crystal & space group & system & theory & remark & result \\
\hline
fluorinated monoclinic ZrO2(-111), with 18.0 F per nm² & - & ligand transfer F* + Hacac → acac* + HF, which hands acac to a top Zr atom (originally bonded to 5 F and 3 O), 1.33 nm² cell & r2SCAN+rVV10 & not checked against measurements; the starting site has a lower form; the surface is metastable, as it has a lower form & adsorption energy of the unreacted molecule (negative = exothermic) -1.31 eV; net reaction energy including product desorption, relative to the separated reactants, for the lowest-energy surface form found -0.45 eV \\
4-formula-unit perovskite SrTiO$_{3}$ cell containing 2 Ta in place of Ti and 1 vacant Sr site & - & energetically preferred among sampled configurations, mechanically free, C2 structure & GGA-PBEsol & not checked against measurements & lowest zone-centre optical mode frequency (19-atom cell, LO–TO splitting neglected) 28 cm⁻¹; maximum optical phonon frequency at Γ (19-atom cell, LO–TO splitting neglected) 888 cm⁻¹ \\
Os & P63/mmc & free-standing 1.51 nm thick (0001) film, 7 atomic layers, 300 K, current along [11-20] & RPBE on rescaled r2SCAN geometries & not checked against measurements & ballistic-limit G/W 26.6 G₀/nm; Sharvin conductance per unit cross section G$_{Sh}$/A 1.35 ×10¹⁵ S/m²; area-normalized ballistic conductance relative to bulk 1.16; relative conductivity σ/σ$_{bulk}$ (constant-τ approximation, same τ for both) 1.01 \\
α-cristobalite SiO$_{2}$(101) surface with 4.9 single silanols/nm² & - & etch step (*O)Si(OH)3 + H3PO4(g) → *OH + Si(OH)3(OPO(OH)2)(g) (H3PO4 breaking the last Si-O back bond; once the site has reacted with 2 H2O), supercell cross-section 1.63 nm² & HSE06-D3(BJ)//r2SCAN+rVV10 with a ωB97M-V cluster correction & r2SCAN+rVV10 missed its lab check on barriers; a better way to the gas may need less & overall energy barrier (largest increase from any state to a subsequent one, including desorption) 1.93 eV \\
monoclinic HfO2 & P21/c & La on Hf's site, in its lowest form at each charge & HSE & the supercell may bias an open shell's anisotropy; not checked against measurements & formation energy change ΔE$_{form}$ of the defect in charge state 0 for a -1.5% hydrostatic change in cell volume 256 meV; formation energy change ΔE$_{form}$ of the defect in charge state 0 for a +1.5% hydrostatic change in cell volume -288 meV; change in defect formation energy at -2% biaxial strain in the (001) plane for charge state 0 456 meV; change in defect formation energy at +2% biaxial strain in the (001) plane for charge state 0 -460 meV; change in defect formation energy at -1% strain under uniaxial stress along [100], charge state 0 43 meV; change in defect formation energy at +1% strain under uniaxial stress along [100], charge state 0 -55 meV \\
non-crystalline In–Ga–Zn oxide with [In]:[Ga]:[Zn] = 4:1:1 & - & O atom (bonded to 2 In and 1 Ga; to 3 In and 1 Ga without the defect; 2.61 Å from the defect) at interstitial H (charge -1; as H on metal; nearest metals Zn at 1.7 Å, In at 2.1 Å, Ga at 2.2 Å, In at 3.2 Å and In at 3.7 Å) & r²SCAN & such values missed their lab check; a learned potential made the glass; usually not the lowest form at this charge; includes a lasting rearrangement of the glass; the sign means little, as η is near 1 & C_Q(¹⁷O) 4.59 MHz; quadrupolar asymmetry parameter η$_{Q}$ 0.99 \\
diamond cubic Si & Fd-3m & interstitial N atom, charge -1, C2 symmetry, local vibrational mode: the 2nd highest of 2 & HSE06 at r2SCAN's lattice & - & harmonic wavenumber for a supercell of 64 lattice sites with single-k-point sampling 689 cm⁻¹ \\
non-crystalline In–Ga–Zn oxide with [In]:[Ga]:[Zn] = 5:1:6 & - & O atom (bonded to 1 In, 2 Ga and 1 Zn; 3.00 Å from the defect) at interstitial H (charge -1; as H on metal; nearest metals Ga at 1.6 Å, Ga at 2.4 Å, Zn at 2.4 Å, Zn at 2.9 Å and In at 3.2 Å) & HSE06 on r2SCAN geometries & such values missed their lab check; a learned potential made the glass; usually not the lowest form at this charge & C_Q(¹⁷O) 2.77 MHz \\
single Nb atom on free-standing ML h-BN with an B-rich 5-7 tilt grain boundary (B-B bonds, misorientation 21.8°) & - & - & HSE06+rVV10 on r2SCAN+rVV10 geometries & the same calculation in r2SCAN+rVV10 missed its lab check & binding energy at the most stable site, relative to the free atom (positive = bound) 1.41 eV; energy at the penetration transition state, referenced to the free atom 1.36 eV; lowest-energy-site energy with respect to an adatom on the pristine monolayer -0.49 eV; energy relative to an adatom on the pristine sheet at the transition state for passing through 2.28 eV \\
rhombohedral AlF$_{3}$ & - & Si at the F position & DD-RSH-CAM & - & nearest-neighbor Si-Al distance (charge state -3) 2.26 Å; Si dopant offset from the lattice site at q = -3 1.14 Å \\
GaN(0001) with Ga on-top site coverages θ(NH$_{2}$) = 0.75 and θ(NH$_{3}$) = 0.25 & - & band of the N-H stretch of hydrogen-bonded NH3 bonded to Ga (the 3rd highest in wavenumber of 3 such; 3 modes per cell), supercell cross-section 1.0 nm² & GGA-PBEsol & the slab has an unscreened polarization field & mean bond length ⟨r⟩ of the stretching bonds 1.059 Å \\
beta-Ga$_{2}$O$_{3}$ & C2/m & complex formed by Ge at the Ga position and the Ga vacancy, charge 0, spin 1, on the Ga site with 4 O at a mean 1.84 Å and the Ga site with 4 O at a mean 1.84 Å, about C2h symmetry, nucleus: Ga with 4 O at 1.83 to 1.86 Å, 4.28 Å from the atom with the most spin, mean of 2 alike & DD-PBE0 on HSE06 geometries & - & ⁶⁹Ga nuclear quadrupole coupling eQV_zz/h 15.4 MHz; integrated spin magnetization in the atom's Voronoi volume 0.000 electrons \\
the gas-phase dissociative ionization e⁻ + AlH2(OMe) → AlH2 + OCH3⁺ (rearranged) + 2 e⁻ & - & - & r2SCAN-D4//ωB97X-D3(BJ) & not checked against measurements & thermochemical reaction threshold ΔE(0 K) 12.08 eV \\
restructured hydroxylated hexagonal La$_{2}$O$_{3}$(0001) carrying OH, following ligand exchange of 2.5 OH nm⁻² for Br & - & reaction OH(surface) + HBr(g) → Br(surface) + H2O(g), 1.20 nm^2 surface supercell & HSE06//r2SCAN+rVV10 & not checked against measurements; a rebuilt layer, which a real surface needn't reach & average reaction energy from zero to this coverage -1.20 eV; interval-averaged reaction energy (coverage from 0.8/nm² to the current coverage) -1.01 eV \\
clean (110) surface of molybdenum & - & inhibitor layer of isopropanol (bound by iPrOH → C3H7O* + ½ H2), simulation cell cross-section 1.54 nm² & RPBE//r2SCAN+rVV10 & r2SCAN+rVV10 missed its lab check on layers' densities and losses & reaction energy per added molecule from 0 to 0.7 per nm² -0.90 eV; reaction energy per added molecule from 0.7 to 1.3 per nm² -0.88 eV; reaction energy per added molecule from 1.3 to 2 per nm² -0.82 eV; reaction energy per added molecule from 2 to 2.6 per nm² -0.67 eV; reaction energy per added molecule from 2.6 to 3.3 per nm² -0.02 eV \\
W & Im-3m & Pb substituting for W at the unstable stacking fault for 1/2[1-11] slip on (110) & PBEsol on r2SCAN geometries & not checked against measurements & E$_{seg}$ at the site nearest the fault plane, negative for binding -1.210 eV \\
AlHF$_{2}$ on Al-terminated Al$_{3}$Ti(110) & - & - & rev-vdW-DF2 & this method missed its lab check on binding energies & harmonic Gibbs free energy of adsorption at 10 Pa and 200 °C -0.56 eV; harmonic Gibbs free energy of adsorption at 10 Pa and 300 °C -0.30 eV; harmonic Gibbs free energy of adsorption at 10 Pa and 400 °C -0.04 eV \\
amorphous InGaZnO4 (cooled at 3 K/ps) & - & O atom (bonded to 3 Ga; 2.69 Å from the defect) at an O vacancy holding one H (charge -1; as H on metal; the missing O was bonded to 2 Ga and 2 Zn; nearest metals Zn at 1.3 Å, Zn at 1.6 Å, Ga at 2.3 Å, In at 2.8 Å and Ga at 3.2 Å) & r²SCAN & not checked against measurements; a learned potential made the glass; it may ionize in a larger cell; metals trap two of the electrons, and in HSE06 such forms are almost never as stable as charge +1; without the cell's charged background, about 0.2 eV higher per unit of positive charge; with the core hole its sign may differ & initial-state chemical shift of the O 1s binding energy from its mean in the defect-free film 0.62 eV; O 1s binding energy shift in the initial-state approximation, relative to the same atom without the defect -0.09 eV \\
Ce-substituted Pca2₁ Hf$_{0.5}$Zr$_{0.5}$O$_{2}$, 6.25% of cation sites & - & on a (001) polar-phase template at +1% epitaxial strain, in its own energetically favored orientation, one Hf$_{15}$Zr$_{15}$Ce$_{2}$O$_{64}$ quasirandom configuration & HSE06 on r2SCAN+rVV10 geometries & not checked against measurements & calculated energy gap (counting any defect levels) 4.0 eV \\
rocksalt MgO with 1 Mg replaced by Be in a supercell of 16 formula units & - & (111) film clamped to the lattice of NbN, space group Cm, pseudocubic axes a ≤ b ≤ c & DFT-LDA & the same calculation in r2SCAN+rVV10 missed its lab check; r2SCAN+rVV10 missed a lab check of how strain shifts anatase's soft mode & soft-mode frequency along the a axis 325 cm⁻¹; b-axis soft-mode frequency 325 cm⁻¹; frequency of the soft mode polarized along c 325 cm⁻¹; proportion of the ionic dielectric response along a arising from the soft phonon 0.12; soft-mode fraction of the ionic dielectric constant along b 0.12; fractional soft-mode contribution to ε$_{ion}$ along c 0.12 \\
amorphous-phase MgAl$_{2}$O$_{4}$ & - & reaction Al-O + H2O → Al-OH + H-O of one molecule with one Al-O bond, mean from a sample of 2 typical bonds & PBE0-D3(BJ) on r2SCAN+rVV10 geometries & barely checked against measurements; a learned potential made the glass; probably about 0.2 eV too low, to judge by coupled cluster on molecules; the search is unsure in glasses with a metal; many such bonds gave no path; the molecule may have easier ways to react; at some sites the attacked bond doesn't fully break; at some sites a higher saddle may lie on the way & saddle-point energy (isolated molecule + pristine glass taken as zero) 1.72 eV \\
HF$_{2}$⁻-induced splitting of the Si–N bond of the water-solvated silicon nitride cluster Si(NH$_{2}$)$_{2}$F-NHSiH$_{3}$ & - & 1 M etchant plus 4 more explicit water molecules, associative channel, second alternative to the lowest channel identified & PBE0-D3(BJ)/SMD//B3LYP-D4 & this method missed its lab check; ωB97M-V's Si-N barriers are far below those from measured etch rates & largest free energy barrier at 25 °C measured from the reactants or any preceding minimum 48.0 kJ mol⁻¹ \\
Ir at an Zr site in a-Ni$_{50}$Zr$_{50}$ & - & mean of the per-site values & RPBE on r2SCAN geometries & not checked against measurements; a learned potential made the glass; only 1 site gave a value; sites were chosen for an easy hop of the host's atom & migration energy for exchange with a neighbouring Zr vacancy 0.82 eV \\
isolated neutral Co–Hf diatomic system & - & b = 0 trajectory on the lowest electronic state found, as a function of relative translational energy & scalar-relativistic r2SCAN & not checked against measurements; r2SCAN's free Co atom has a configuration that isn't the lowest in CCSD(T); lacks spin-orbit coupling, which matters here & distance of closest approach at 1 eV 1.575 Å; distance of closest approach at 3 eV 1.520 Å; distance of closest approach at 10 eV 1.403 Å; distance of closest approach at 30 eV 1.246 Å; distance of closest approach at 100 eV 1.035 Å \\